DFT results

At the r2SCAN level, Si4GeC3 (space group P-43m) shows a D(E) averaged from about 0.4 eV below to about 0.4 eV above EF of 0.100 states/eV per atom.
According to MS2, a tantalum-on-niobium substitution in Heusler NbRu2Al (1 in 8) has a D(E) averaged from about 0.4 eV below to about 0.4 eV above EF of 0.069 states/eV per atom.
At the PBE level, B2 nickel monoaluminide (space group Pm-3m) shows a D(E) averaged from about 0.4 eV below to about 0.4 eV above EF of 0.416 states/eV per atom.
At the rev-vdW-DF2 level, Ti3VSi8 (space group C222) shows a D(E) averaged from about 0.4 eV below to about 0.4 eV above EF of 0.315 states/eV per atom.
At the AM05 level, NiPdPt4Ge3 (space group Pm) shows a D(E) averaged from about 0.4 eV below to about 0.4 eV above EF of 0.288 states/eV per atom.
According to r²SCAN+D3(BJ)-ATM, HfTa3C4 (space group Pm-3m) (remark: doubtful) has a D(E) averaged from about 0.4 eV below to about 0.4 eV above EF of 0.308 states/eV per atom.
At the PBEsol level, a tantalum-on-niobium substitution (next to 2 C and 4 N) in Ti3Nb2CN4 (space group Cm) (16.7% Ta) shows a D(E) averaged from about 0.4 eV below to about 0.4 eV above EF of 0.398 states/eV per atom.
At the PBE level, a neutral niobium vacancy (next to 1 C and 5 N) in Nb5CN4 (space group I4/m) (30-atom cell) shows a D(E) averaged from about 0.4 eV below to about 0.4 eV above EF of 0.355 states/eV per atom.
According to PBEsol, a neutral Ni vacancy (site 1 of 3) in CoNi3Si4 (space group Pm) (32-atom cell) has a D(E) averaged from about 0.4 eV below to about 0.4 eV above EF of 0.288 states/eV per atom.
At the r2SCAN level, a neutral nitrogen vacancy (next to 5 Nb and 1 Ta) in HfTaNb4N6 (space group Pm) (24-atom cell) shows a D(E) averaged from about 0.4 eV below to about 0.4 eV above EF of 0.310 states/eV per atom.
According to r2SCAN, a gallium-on-germanium substitution in ordered Sn0.875Ge0.125 (space group P-43m) (1 in 4) (remark: doubtful) has a D(E) averaged from about 0.4 eV below to about 0.4 eV above EF of 0.122 states/eV per atom.
According to rev-vdW-DF2, YRu2Si2 (space group I4/mmm) has a D(E) averaged from about 0.4 eV below to about 0.4 eV above EF of 0.494 states/eV per atom.